First-principles data

compound	symmetry	case	theory	remark	result	measured
GaAlBAs3(010) surface	Cm, no. 8	film thickness 9.4 Å	WC	-	CBM depth below vacuum 4.26 eV	-
RhCu3Ga3	P6_3/m, no. 176	-	PET-MAD-S 1.6 (machine-learned potential)	-	lowest Γ-point phonon frequency excluding acoustic modes (imaginary reported as negative) 82.48 cm^-1	-
Ga5P2AsSb2	Imm2	(010) surface, 8.1 Å film	HSE06 hybrid DFT	-	CBM depth below vacuum 3.85 eV	-
Pb2SnS2Se	P-3m1, no. 164	antimony-on-selenium substitution, substituted fraction x = 1/4	r2SCAN meta-GGA	-	calculated gap between the highest occupied and lowest unoccupied levels 0.000 eV	-
LiNbO3-type ZnSnO3	-	silicon-on-tin substitution, substituted fraction x = 1/8	LC-ωPBE	-	calculated max. energy gap near EF 8.576 eV; calculated gap between the highest occupied and lowest unoccupied levels 8.576 eV	undoped ZnSnO3 (R3c): band gap = 3.4 eV
antifluorite Na2Se	Fm-3m, no. 225	arsenic-on-selenium substitution, substituted fraction x = 1/8	DD-r2SCANH	doubtful: the k-mesh, or the interpolation on it, may be too coarse	calculated max. energy gap near EF 1.389 eV; calculated gap between the highest occupied and lowest unoccupied levels 1.389 eV	-
InAl2BP4	Pm, no. 6	neutral phosphorus vacancy defect (site 4 of 4), 32-atom supercell, referenced to the pure elements	DFT-LDA	doubtful: it includes the strain energy of another functional's geometry	energy of formation 1.99 eV	-
K2TiAs2	Ibam, no. 72	niobium-on-titanium substitution, substituted fraction x = 1/6	HSE06 hybrid DFT	-	calculated gap between the highest occupied and lowest unoccupied levels 0.473 eV; net spin magnetic moment per cell 1 Bohr magnetons; largest local spin magnetic moment μ_spin 0.390 Bohr magnetons	-
Ti5CuSb3	P6_3/mcm, no. 193	germanium-on-antimony substitution, substituted fraction x = 1/12	r2SCAN meta-GGA	-	N(E) within ~0.4 eV of EF 0.696 states/eV per atom	-
Cd2ZnSSe2(110) surface	Cmc2_1, no. 36	film thickness 12.4 Å	HISS	doubtful: it includes the strain energy of another functional's geometry	surface formation energy 0.80 J/m2	-
MgYCo3Cu	R3m	-	DFT-LDA	-	calculated band gap 0.00 eV	-
Na3Sr2CaSb2Bi	Amm2, no. 38	-	DFT (PBEsol)	-	a-axis length 4.800 Å; b-axis length 13.94 Å; c lattice constant 8.198 Å; crystallographic density Dx 4.459 g/cm³; average nearest-neighbor distance 3.205 Å; separation of the closest pair of atoms 3.094 Å	-
WCr3	Fm-3m, no. 225	neutral chromium vacancy defect (next to 8 Cr), 32 atoms/cell	r2SCAN meta-GGA	-	mean radial shift ⟨Δr⟩ of the defect's first neighbours (negative if inward) 0.020 Å; displacement d_max of the most displaced host atom 0.033 Å	-
4H-GeC	-	neutral germanium vacancy defect (site 1 of 2), 32-atom cell, C-rich growth conditions	SevenNet-l3i5 (machine-learned potential)	-	energy of formation 6.23 eV	-
VW5Mo6(001) surface	Immm, no. 71	film thickness 6.6 Å	HISS	-	N(E) within ~0.2 eV of EF 0.625 states/eV per atom	-
CaCu3Se3	R-3	Pb substituting for Ca, 1 in 4	PET-OMat-S (machine-learned potential)	-	substitution energy 3.02 eV	-
ZrAgZnSn	Pmmm, no. 47	germanium-on-tin substitution, substituted fraction x = 1/8	r2SCAN+rVV10	-	substitution energy -0.05 eV	-
Mn5FePt2Ni8	P-1, no. 2	-	MACE-MPA-0 (machine-learned potential)	-	formation energy -0.12 eV per atom	-
ScAuAg(110) surface	I4mm, no. 107	film thickness 12.4 Å	DFT (PBEsol)	-	calculated band gap 0.00 eV	-
Nb3SnS6	P6_322, no. 182	neutral antisite sulfur on the tin sublattice, 40 atoms/cell	HSE06 hybrid DFT	-	N(E) within ~0.4 eV of EF 0.345 states/eV per atom	-
CrSbSe	P2_13, no. 198	-	DFT (PBEsol)	-	direction-averaged hole mass mh (harmonic mean) 0.422 m₀; polycrystalline shear modulus in the Voigt-Reuss-Hill approximation 47.96 GPa; Hill-averaged Young's modulus 121.3 GPa; c11 166.0 GPa; c12 45.82 GPa; c44 41.23 GPa	-
TiPd2	I4/mmm, no. 139	iron-on-palladium substitution, substituted fraction x = 1/18	r2SCAN+rVV10	-	substitution energy 1.26 eV	-
InGaSSe	P3m1	sheet, 1 layer	HSE06+D3	-	calculated minimum direct band gap 2.292 eV; direction-averaged hole mass mh (harmonic mean) 0.294 m₀	-
ZrIn3	-	thin film exposing the (100) face, roughly 11 Å in thickness, outermost In sites occupied by Al	r2SCAN meta-GGA	-	electron work function 4.16 eV	-